DFT results

Within DFT-HSE06, In_{W} in D019 WIr₃ (sublattice concentration 1/6) is found to have a substitution energy of 0.7 eV.